Calculations on α-beryllium oxide (ε_[11̄00] = -3.6%, uniaxial) with MS1 yield a harmonic mean of the directional hole effective masses of 1.078 m₀, an E_strain of 12.55 meV/atom and a uniaxial tensile stress (negative in compression) of -15.59 GPa.
Calculations on In₂GeS₅ [P1, No. 1] with AM05 yield a harmonic mean of the directional hole effective masses of 0.851 m₀.